Simulation summary

Mo5Cr3N8 (space group Pmm2), neutral Mo vacancy (site 4 of 4), 32-atom cell, from the pure elements by DFT (r2SCAN) (remark: doubtful: the cells may be in different spin or electronic states, so their differences needn't come from the stated change) => energy of formation -1.77 eV
(010) double perovskite Sc2MnNiO6 surface, 5.3 Å film by hybrid DFT (HSE06) (remark: not the ground state) => net magnetization 0.50 μB per atom
(010) Pb2CdSeTe2 surface (space group #44), 12.4 Å film by r2SCAN+SOC => electron affinity 4.06 eV
(010) Cu2GeS3 surface (space group #44), 5.5 Å film by hybrid DFT (HSE06) (remark: doubtful: it includes the strain energy of another functional's geometry) => surface energy per unit area 0.28 J/m2
(001) wolframite-type MgMoO4 surface (space group #13), 9.8 Å film by DFT (LDA) => electron affinity 5.19 eV
LaNiCu2 (space group #160), Cu_Ni (q = 0), 32-atom cell, from the pure elements by hybrid DFT (HSE06) (remark: doubtful: it includes the strain energy of another functional's geometry) => energy of formation 0.12 eV
B7P2As3Sb2 (space group R3m), Ni substituting for B (next to 1 As and 3 P), 1 in 28 by AM05 (remark: doubtful: the moment doesn't fit the electron count, so bands are partly filled on this k-mesh) => computed energy gap between occupied and unoccupied states 0.000 eV
La3RhAl3Ge2 (space group P-62m), (10-10) surface, 12.5 Å film by DFT (r2SCAN) => surface energy per unit area 0.98 J/m2
(0001) K2NbCl6 surface (space group #164), 11.3 Å film by OFR2 => density of electronic states g(E) within roughly 0.2 eV on either side of the Fermi level 1.164 states/eV per atom
Ni2In3Au5Ag2 (space group #44) by optPBE-vdW (remark: doubtful: it includes the strain energy of another functional's geometry) => enthalpy of formation -0.05 eV/atom
LaNi4In6 (space group #121) by DFT (PBEsol) => density of electronic states g(E) within roughly 0.4 eV on either side of the Fermi level 0.459 states/eV per atom, modulus of rigidity (Hill average) 55.02 GPa, modulus of elasticity (Hill average) 138.9 GPa, stiffness matrix element C11 190.5 GPa, stiffness matrix element C12 40.48 GPa, stiffness matrix element C13 58.84 GPa
Ca2AuO2Cl (space group #166) by SevenNet-0 (machine-learned potential) => bulk modulus B 64 GPa
K2NaCrH6 (space group Fm-3m), (110) surface, 5.7 Å film by hybrid DFT (HSE06) => net magnetization 0.30 μB per atom
InSn5O3F3Br3 (space group P1), middle pair by DFT (PBEsol) => pair binding energy (negative = bound) -0.540 eV
(0001) V2Mo2Al3 surface (space group #166), 12.3 Å film by hybrid DFT (HSE06) => computed band gap 0.00 eV
rock-salt InSe (space group Fm-3m), Re substituting for In, 1 in 16 by r2SCAN+SOC => density of electronic states g(E) within roughly 0.4 eV on either side of the Fermi level 0.372 states/eV per atom
Ba2Mg4Sn3Sb (space group #115), Ar_i (q = 0), 30-atom cell by DFT (r2SCAN) (remark: doubtful) => density of electronic states g(E) within roughly 0.4 eV on either side of the Fermi level 0.226 states/eV per atom
(001) RbTiSe2 surface (space group #15), 11.0 Å film by DFT (r2SCAN) => electron affinity 4.00 eV
(100) Ga5P3As2 surface (space group #44), 7.8 Å film by DFT (r2SCAN) => surface energy per unit area 0.82 J/m2
Ce2In (space group P63/mmc) by DFT (PBEsol) => volume per atom 27.3 Å3/atom
(010) K2AgAuS2 surface (space group #12), 9.5 Å film by DFT (r2SCAN) => electron affinity 2.14 eV
AuAg8In3 (space group #156), Cd_Ag (site 7 of 8), 1 in 32 by DFT (r2SCAN) (remark: doubtful) => substitution energy -0.10 eV
Y2Pt4InAl (space group P-3m1), (10-10) surface, 7.7 Å film by hybrid DFT (HSE06) => electron work function 3.85 eV
La3HfBi5 (space group #193), Y_La, 1 in 12 by vdW-DF => density of electronic states g(E) within roughly 0.4 eV on either side of the Fermi level 0.333 states/eV per atom